DFT results

When Mg3SbAs5 [Cc] is calculated with DFT (r2SCAN), the average nearest-neighbor distance around Sb (CN = 7) is 2.987 Å and the average nearest-neighbor distance around As (CN = 7) is 2.941 Å.